DFT results

G₀W₀@r2SCAN, before the exciton gives CaP2N4 (P21) a computed G₀W₀ quasiparticle gap (excitonic effects neglected) of 6.50 eV. G₀W₀@r2SCAN, before the exciton gives LiClO4·H2O (C2/c) a computed G₀W₀ quasiparticle gap (excitonic effects neglected) of 10.17 eV.